Within HSE06, the Al–C complex (Al$_{Zr}$–C$_{O}$) in HfZrO$_{4}$ in Pc, No. 7 (chemically ordered alloy, most stable configuration at every charge state) (remark: the supercell may bias an open shell's anisotropy; not checked against measurements) is found to have a ΔE$_{f}$ (q = 0) at a hydrostatic volume change ΔV/V$_{0}$ = -1.5% of 77 meV, a ΔE$_{f}$ (q = 0) at a hydrostatic volume change ΔV/V$_{0}$ = +1.5% of -87 meV, an E$_{form}$(ε$_{biax}$ = -2%) − E$_{form}$(ε$_{biax}$ = 0), (001) plane, q = 0 of -54 meV, an E$_{form}$(ε$_{biax}$ = +2%) − E$_{form}$(ε$_{biax}$ = 0), (001) plane, q = 0 of -14 meV, a ΔE$_{f}$ (q = 0) at -1% strain under uniaxial stress along [100] of -34 meV and a ΔE$_{f}$ (q = 0) at +1% strain under uniaxial stress along [100] of 27 meV.